DFT results

At the HSE06 level, the RuCrP$_2$(010) surface (space group Pmc2$_1$, No. 26) (thickness t = 12.2 Å) shows a vacuum work function of 4.08 eV. According to HSE06, the TiCoAl$_4$(010) surface (space group Amm2, No. 38) (thickness t = 5.9 Å) has a vacuum work function of 4.29 eV. According to r²SCAN, the (11-20) surface of ZrNiCuAl (space group P-6m2) (6.2 Å film) has a vacuum work function of 4.44 eV. At the HSE06 level, the Sr$_3$As$_2$(100) surface (space group Immm, No. 71) (thickness t = 6.8 Å) (remark: doubtful) shows a vacuum work function of 3.18 eV. At the PBEsol level, the TiWO$_3$(100) surface (space group C2/m, No. 12) (thickness t = 10.4 Å) shows a vacuum work function of 4.21 eV. According to PBEsol, the FeNi$_2$(110) surface (space group I4/mmm, No. 139) (thickness t = 5.2 Å) has a vacuum work function of 4.89 eV. According to MS0, the TiAu$_2$Al(110) surface (space group P4/mmm, No. 123) (thickness t = 6.5 Å) has a vacuum work function of 4.49 eV. According to MS1, the (100) surface of Mg2Pd2In3 (space group C2/m) (13.7 Å film) has a vacuum work function of 4.04 eV.